MgO in Fm3̄m, pair made of Mg-site Ti and Mg-site B, charge +2, spin 1/2, about C1 symmetry, nucleus: Mg with 6 O at 2.07 to 2.24 Å, 2.94 Å from the atom with the most spin / r²SCAN on HSE06 geometries (remark: the isotropic part lacks core polarization) / ²⁵Mg Fermi contact term a_iso: -0.64 MHz / axial component b of the ²⁵Mg hyperfine tensor (A∥ = A_iso + 2b): -0.16 MHz